DFT results

Ag3Sn4 (No. 139), same cell size and shape as Ag3In4 / DFT (r2SCAN) / nearest-neighbor distance averaged over all atoms: 2.993 angstrom / average first-shell bond length around the Sn site: 3.283 angstrom
Sn2Si3Ge5 (No. 5), under uniaxial strain of -3% in the [100] direction, other dimensions fixed / DFT (PBEsol) / nearest-neighbor distance averaged over all atoms: 2.418 angstrom / shortest Sn–neighbor distance in the first coordination shell: 2.588 angstrom / longest Sn–neighbour distance in the first coordination sphere: 2.619 angstrom
Cu2Sb2Se5, atomically thin sheet, in-plane strain: +2%, biaxial / DFT (PBE) / nearest-neighbor distance averaged over all atoms: 2.705 angstrom / thickness between the outermost atoms: 12.34 angstrom / shortest Cu–neighbor distance in the first coordination shell: 2.626 angstrom / longest Cu–neighbour distance in the first coordination sphere: 2.686 angstrom
TaVS5 (No. 25), [100]–[010] shear strain: +2.25% / PBE+D3(BJ) / nearest-neighbor distance averaged over all atoms: 2.237 angstrom / shortest Ta–neighbor distance in the first coordination shell: 2.343 angstrom / longest Ta–neighbour distance in the first coordination sphere: 2.395 angstrom